Relaxed structures from a DFT study of these cases:
- the sublimation Cu4(C6H6F9O3P)4(O2CCF3)4(s) → Cu4(C6H6F9O3P)4(O2CCF3)4(g) (C6H6F9O3P has SMILES FC(F)(F)COP(OCC(F)(F)F)OCC(F)(F)F); molecular crystal, an ordered model of a disordered crystal
- the sublimation 1/4 Cu4(C6H6F9O3P)4(O2CCF3)4(s) → CuC8F12H6O5P(g) (C6H6F9O3P has SMILES FC(F)(F)COP(OCC(F)(F)F)OCC(F)(F)F); molecular crystal, an ordered model of a disordered crystal
- solid Cu4(C6H6F9O3P)4(O2CCF3)4 (C6H6F9O3P has SMILES FC(F)(F)COP(OCC(F)(F)F)OCC(F)(F)F); molecular crystal, an ordered model of a disordered crystal
- gaseous Cu4(C6H6F9O3P)4(O2CCF3)4 (C6H6F9O3P has SMILES FC(F)(F)COP(OCC(F)(F)F)OCC(F)(F)F); an ordered model of a disordered crystal
- gaseous CuC8F12H6O5P, the monomer of Cu4(C6H6F9O3P)4(O2CCF3)4 (C6H6F9O3P has SMILES FC(F)(F)COP(OCC(F)(F)F)OCC(F)(F)F); an ordered model of a disordered crystal

They can include metastable forms, forms that only their symmetry keeps from distorting, and reference structures, such as a clean host or a free molecule. Many lattices were held, and may come from another functional.

The crystal (Cu4(C6H6F9O3P)4(O2CCF3)4), relaxed in rev-vdW-DF2 with the lattice free:
{"group": "C2/c", "cell": {"a": 25.561, "b": 10.304, "c": 24.911, "beta": 94.65}, "sites": [["C", "8f", 0.0151, 0.2242, 0.4859], ["C", "8f", 0.0187, 0.3499, 0.4545], ["C", "8f", 0.0354, 0.12, 0.1965], ["C", "8f", 0.0582, 0.4887, 0.7891], ["C", "8f", 0.0726, 0.0035, 0.1889], ["C", "8f", 0.0783, 0.3813, 0.8292], ["C", "8f", 0.1084, 0.3431, 0.6227], ["C", "8f", 0.1469, 0.2966, 0.0573], ["C", "8f", 0.148, 0.0434, 0.8536], ["C", "8f", 0.1635, 0.2911, 0.6189], ["C", "8f", 0.1638, 0.0905, 0.9103], ["C", "8f", 0.1791, 0.1747, 0.0688], ["C", "8f", 0.1895, 0.2793, 0.4382], ["C", "8f", 0.1934, 0.4196, 0.4561], ["C", "8f", 0.2124, 0.2724, 0.2674], ["C", "8f", 0.2215, 0.4024, 0.2412], ["Cu", "8f", 0.0411, 0.4089, 0.181], ["Cu", "8f", 0.0702, 0.2213, 0.3006], ["F", "8f", 0.0007, 0.2452, 0.9637], ["F", "8f", 0.0196, 0.1389, 0.0392], ["F", "8f", 0.0516, 0.2681, 0.8194], ["F", "8f", 0.0588, 0.1007, 0.7184], ["F", "8f", 0.0631, 0.1658, 0.4918], ["F", "8f", 0.0696, 0.0331, 0.6362], ["F", "8f", 0.073, 0.4154, 0.881], ["F", "8f", 0.1235, 0.032, 0.2043], ["F", "8f", 0.1301, 0.3576, 0.8238], ["F", "8f", 0.1383, 0.2028, 0.9208], ["F", "8f", 0.1482, 0.4613, 0.4763], ["F", "8f", 0.1494, 0.0651, 0.0647], ["F", "8f", 0.1514, 0.0016, 0.948], ["F", "8f", 0.1704, 0.2397, 0.5693], ["F", "8f", 0.1736, 0.1952, 0.6559], ["F", "8f", 0.1761, 0.4718, 0.2322], ["F", "8f", 0.201, 0.3845, 0.6282], ["F", "8f", 0.2034, 0.4988, 0.9155], ["F", "8f", 0.2045, 0.1755, 0.119], ["F", "8f", 0.2159, 0.1665, 0.0323], ["F", "8f", 0.2162, 0.1133, 0.9179], ["F", "8f", 0.2329, 0.4319, 0.4962], ["F", "8f", 0.2413, 0.3828, 0.1926], ["F", "8f", 0.2439, 0.0217, 0.7285], ["H", "8f", 0.031, 0.3271, 0.4141], ["H", "8f", 0.048, 0.4129, 0.4761], ["H", "8f", 0.0802, 0.2659, 0.6104], ["H", "8f", 0.1042, 0.3706, 0.6649], ["H", "8f", 0.105, 0.0283, 0.8491], ["H", "8f", 0.126, 0.2884, 0.017], ["H", "8f", 0.159, 0.1171, 0.8247], ["H", "8f", 0.1736, 0.3807, 0.059], ["H", "8f", 0.1828, 0.2178, 0.4729], ["H", "8f", 0.1831, 0.2187, 0.2411], ["H", "8f", 0.2261, 0.2511, 0.4211], ["H", "8f", 0.2495, 0.2178, 0.2711], ["O", "8f", 0.0122, 0.0998, 0.3176], ["O", "8f", 0.0309, 0.4161, 0.0481], ["O", "8f", 0.0396, 0.4091, 0.3093], ["O", "8f", 0.0562, 0.2242, 0.2161], ["O", "8f", 0.0628, 0.4648, 0.7403], ["O", "8f", 0.1015, 0.4517, 0.5869], ["O", "8f", 0.1109, 0.3058, 0.0986], ["O", "8f", 0.1447, 0.2686, 0.3995], ["O", "8f", 0.1766, 0.0734, 0.3447], ["O", "8f", 0.1951, 0.2963, 0.3198], ["P", "8f", 0.0692, 0.4207, 0.1038], ["P", "8f", 0.1464, 0.2127, 0.3396]]}

A free molecule (32 C, 4 Cu, 48 F, 24 H, 20 O and 4 P atoms), relaxed in rev-vdW-DF2:
132
pbc="F F F"
H 0.091 -4.895 -4.945
H -1.106 -3.746 -5.663
H -0.615 0.637 -5.713
H -0.657 0.443 -3.925
H 3.275 -1.794 -3.56
H 2.91 -1.287 -5.256
H -2.81 5.449 -3.134
H -3.841 4.368 -4.155
H -1.634 3.769 1.001
H -2.668 5.238 0.861
H -4.46 1.31 -1.094
H -5.568 2.377 -0.16
H 2.975 -5.441 3.002
H 2.122 -5.111 4.564
H -1.562 -3.246 3.151
H -2.212 -4.907 2.902
H 0.295 -4.185 -0.559
H 0.463 -5.927 -0.128
H 0.412 4.999 4.807
H 0.581 3.523 5.837
H 3.234 0.205 4.796
H 2.063 0.009 3.444
H 3.155 3.898 1.247
H 4.195 3.59 2.692
F 1.438 3.226 -3.41
F 3.323 2.439 -2.591
F 2.029 1.143 -3.801
F -2.189 -3.963 -0.148
F -3.764 -2.977 -1.32
F -3.576 -2.576 0.835
F -4.05 0.273 1.903
F -3.212 2.276 2.23
F -3.09 0.764 3.819
F 4.558 -1.293 1.341
F 4.869 0.077 -0.351
F 4.087 0.846 1.55
F -3.077 -4.472 -4.069
F -1.626 -5.833 -3.141
F -2.192 -6.105 -5.253
F -3.077 0.749 -4.862
F -2.71 -1.22 -3.943
F -2.672 -1.009 -6.127
F 4.127 -4.207 -4.281
F 3.687 -3.566 -6.332
F 5.204 -2.493 -5.149
F -0.634 5.098 -4.558
F -1.819 3.707 -5.771
F -2.367 5.84 -5.697
F -0.637 6.779 0.044
F -0.427 5.85 2.027
F 0.583 4.97 0.275
F -6.622 3.512 -2.312
F -5.25 2.236 -3.456
F -6.818 1.322 -2.205
F 4.857 -3.649 3.395
F 3.809 -3.168 5.262
F 4.683 -5.17 4.977
F -1.015 -5.908 5.056
F -0.219 -3.883 5.344
F -2.395 -4.233 5.422
F 3.016 -6.034 -0.936
F 1.518 -5.519 -2.464
F 2.722 -3.937 -1.513
F -1.992 2.922 5.75
F -2.204 4.691 4.471
F -1.514 4.916 6.551
F 1.243 -1.288 5.566
F 1.337 0.647 6.619
F -0.071 0.371 4.959
F 2.815 6.472 1.825
F 4.092 6.075 3.564
F 4.893 5.808 1.529
O -0.543 -3.357 -3.675
O -0.06 -1.23 -5.063
O 1.707 -2.831 -4.499
O -2.339 3.394 -3.089
O -1.908 4.526 -0.951
O -4.063 3.385 -1.147
O 2.058 -3.554 3.171
O -0.175 -4.753 2.631
O 1.646 -4.628 1.002
O 0.033 3.182 3.838
O 2.251 1.935 4.285
O 2.196 4.08 3.108
O 2.46 -0.927 -0.951
O -2.513 -0.524 -0.898
O -1.317 -0.702 2.288
O 1.652 2.194 -0.502
C 1.25 1.716 -1.589
C -1.933 -1.599 -0.608
C -1.661 0.447 1.918
C 2.603 -0.525 0.227
O 0.244 0.952 -1.786
O -0.678 -1.809 -0.504
O -1.042 1.229 1.121
O 1.699 -0.368 1.118
C 2.037 2.134 -2.857
C -2.878 -2.797 -0.316
C -3.017 0.95 2.485
C 4.053 -0.212 0.682
C -1.934 -5.171 -4.292
C -2.338 -0.39 -4.961
C 3.995 -3.119 -5.083
C -1.897 4.796 -4.956
C -0.557 5.59 0.695
C -5.923 2.343 -2.272
C 4.029 -4.153 4.348
C -1.246 -4.592 4.789
C 2.078 -5.117 -1.287
C -1.438 4.123 5.444
C 1.184 0.059 5.398
C 3.784 5.652 2.306
C -0.797 -4.277 -4.749
C -0.858 -0.05 -4.891
C 2.961 -2.14 -4.56
C -2.825 4.558 -3.778
C -1.78 4.722 0.465
C -4.98 2.284 -1.083
C 2.734 -4.679 3.758
C -1.369 -4.324 3.298
C 0.996 -4.97 -0.231
C 0.013 3.997 5.021
C 2.249 0.505 4.411
C 3.366 4.194 2.288
P 0.45 -2.104 -3.777
P -2.489 3.122 -1.519
P 0.903 -3.657 2.068
P 1.377 2.682 3.121
Cu 0.714 -1.167 -1.907
Cu -1.643 1.272 -0.962
Cu 0.189 -1.753 1.502
Cu 0.979 1.679 1.312

A free molecule (32 C, 4 Cu, 48 F, 24 H, 20 O and 4 P atoms), relaxed in rev-vdW-DF2:
132
pbc="F F F"
H 2.506 -5.147 -4.076
H 2.04 -3.805 -5.191
H 3.28 0.097 -4.315
H 2.041 0.083 -3.016
H 2.718 -3.848 -0.114
H 4.499 -3.899 -0.35
H 3.704 4.667 -3.375
H 2.574 4.546 -4.781
H 1.834 3.695 0.388
H 2.23 5.447 0.393
H -0.856 2.712 -3.869
H -1.791 4.227 -3.627
H -3.433 -5.029 3.219
H -4.857 -3.964 3.542
H -4.923 -0.71 1.265
H -5.858 -1.423 -0.095
H -0.969 -3.618 -0.074
H -1.661 -5.168 -0.668
H -2.056 5.09 4.347
H -2.121 3.848 3.055
H -2.111 -0.211 5.457
H -1.599 -0.028 3.744
H 2.611 1.566 3.76
H 3.064 1.713 5.497
F 4.743 0.785 1.051
F 3.846 -1.218 1.032
F 4.297 -0.197 -0.864
F -3.695 -1.395 -1.826
F -2.442 -2.014 -3.524
F -3.338 -0.008 -3.491
F -2.043 3.899 -1.013
F -3.341 3.737 0.755
F -3.875 2.695 -1.108
F 1.967 -2.987 3.414
F 1.893 -0.832 3.835
F 0.148 -2.099 4.271
F -0.482 -4.53 -5.362
F 0.03 -6.131 -3.954
F 0.975 -6.077 -5.943
F 0.916 0.848 -5.236
F 0.203 -1.118 -4.545
F 1.707 -1.001 -6.135
F 2.28 -6.021 -1.601
F 4.459 -6.091 -1.833
F 3.566 -6.292 0.169
F 3.655 2.323 -5.719
F 5.033 4.028 -5.521
F 5.008 2.437 -3.997
F 4.546 5.082 -0.922
F 4.357 4.092 1.035
F 4.041 2.948 -0.824
F -0.668 5.508 -5.639
F 0.535 3.698 -5.928
F -1.654 3.61 -6.162
F -2.032 -4.14 5.263
F -3.708 -2.776 5.636
F -4.011 -4.953 5.778
F -7.513 -2.773 1.448
F -6.345 -1.997 3.134
F -7.446 -0.606 1.828
F -1.351 -6.432 1.637
F 0.494 -5.593 0.773
F -0.562 -4.535 2.397
F -1.845 6.25 2.04
F -0.173 4.878 1.625
F 0.011 6.377 3.215
F -4.193 -0.123 3.819
F -4.1 1.531 5.267
F -3.422 1.846 3.205
F 2.381 4.118 3.325
F 2.776 4.398 5.467
F 4.323 3.513 4.175
O 1.199 -3.716 -3.27
O 2.813 -1.778 -3.631
O 3.445 -3.464 -2.063
O 2.383 3.034 -3.336
O 1.83 4.696 -1.47
O 0.224 4.409 -3.201
O -3.109 -2.972 2.945
O -4.732 -2.797 0.968
O -2.835 -4.202 0.713
O -0.413 3.852 4.307
O -1.289 1.632 5.015
O 1.109 2.149 5.121
O 1.072 -2.269 1.014
O -1.052 0.681 -2.328
O -2.733 0.783 0.428
O 2.11 1.266 1.447
C 2.421 0.604 0.427
C -1.491 -0.446 -1.999
C -2.055 1.815 0.215
C 0.609 -1.602 1.971
O 1.68 0.336 -0.577
O -1.015 -1.247 -1.124
O -0.805 1.995 0.416
O -0.271 -0.677 1.921
C 3.855 0.003 0.404
C -2.761 -0.959 -2.729
C -2.839 3.045 -0.313
C 1.165 -1.908 3.387
C 0.538 -5.303 -4.907
C 1.306 -0.428 -4.968
C 3.459 -5.645 -1.023
C 4.224 3.182 -4.826
C 3.835 4.16 -0.213
C -0.648 4.163 -5.431
C -3.368 -3.974 5.081
C -6.707 -1.749 1.841
C -0.736 -5.277 1.262
C -0.857 5.518 2.626
C -3.448 0.939 4.236
C 2.984 3.56 4.422
C 1.695 -4.472 -4.387
C 2.406 -0.436 -3.917
C 3.527 -4.142 -0.804
C 3.186 3.981 -4.062
C 2.355 4.502 -0.153
C -0.832 3.81 -3.966
C -3.764 -4.058 3.619
C -5.501 -1.588 0.932
C -1.534 -4.521 0.212
C -1.461 4.53 3.611
C -2.047 0.487 4.61
C 2.473 2.151 4.683
P 2.091 -2.648 -2.462
P 1.203 3.459 -2.318
P -3.153 -2.739 1.352
P -0.123 2.271 4.083
Cu 0.976 -1.713 -0.929
Cu 0.4 1.735 -1.387
Cu -2.008 -1.037 0.839
Cu 0.195 1.516 2.125

A free molecule (8 C, 1 Cu, 12 F, 6 H, 5 O and 1 P atoms), relaxed in rev-vdW-DF2:
33
pbc="F F F"
H -1.099 -2.65 -2.427
H -2.201 -1.236 -2.184
H -1.229 2.665 -1.054
H -0.635 1.993 0.511
H 2.175 0.708 -1.557
H 2.138 -0.103 -3.159
O 0.69 2.472 2.293
F 1.301 1.69 5.521
F 3.161 2.267 4.491
F 1.468 3.662 4.576
F -3.728 -2.475 -0.42
F -2.388 -4.19 -0.7
F -3.574 -3.438 -2.396
F -3.228 2.525 0.585
F -2.7 0.403 0.863
F -3.41 1.107 -1.091
F 3.45 -1.293 -0.359
F 3.454 -2.245 -2.337
F 4.499 -0.329 -2.042
O 1.52 0.483 3.019
O -1.019 -1.77 -0.528
O -0.65 0.705 -1.174
O 0.986 -1.034 -1.725
Cu 0.861 -0.166 1.407
C 1.267 1.752 3.115
C 1.8 2.358 4.442
C -2.868 -3.065 -1.289
C -2.651 1.452 -0.01
C 3.395 -1.048 -1.7
C -1.754 -2.127 -1.716
C -1.221 1.782 -0.401
C 2.145 -0.266 -2.073
P 0.046 -0.59 -0.482

A free molecule (8 C, 1 Cu, 12 F, 6 H, 5 O and 1 P atoms), relaxed in rev-vdW-DF2:
33
pbc="F F F"
H 0.441 -0.538 4.123
H 0.537 -1.633 2.697
H -1.628 -0.055 -0.929
H -1.794 -1.824 -0.574
H 3.69 0.084 -0.012
H 2.328 -0.82 -0.775
O -0.638 3.473 -1.35
F -3.092 3.606 -3.902
F -2.601 5.182 -2.456
F -1.092 4.507 -3.914
F -2.108 -1.68 2.334
F -2.194 -0.422 4.129
F -1.352 -2.454 4.254
F -1.41 -1.406 -3.149
F 0.231 -2.498 -2.168
F 0.43 -0.346 -2.543
F 4.086 -1.71 1.882
F 2.4 -2.797 0.995
F 4.238 -2.474 -0.178
O -2.127 1.908 -2.057
O -0.138 0.343 2.342
O -0.048 -0.992 0.146
O 1.979 -0.028 1.155
Cu -0.073 2.106 -0.222
C -1.607 3.027 -2.091
C -2.11 4.088 -3.107
C -1.439 -1.34 3.474
C -0.463 -1.325 -2.187
C 3.396 -1.907 0.727
C -0.038 -0.83 3.179
C -1.098 -1.019 -0.843
C 2.85 -0.602 0.168
P 0.443 0.375 0.853
